zinc-blende SiGe (F-43m), B on Si's site next to a vacancy of Si, an ordered alloy, charge 0, spin 1/2, about Cs symmetry, nucleus: Ge with 3 Si at 2.40 to 2.41 Å, with the most spin by HSE06 hybrid DFT (remark: the isotropic part lacks core polarization) => germanium-73 hyperfine tensor eigenvalue closest to zero -154 MHz, germanium-73 hyperfine tensor eigenvalue with the middle absolute value -154 MHz, largest-magnitude principal value of the ⁷³Ge hyperfine tensor -213 MHz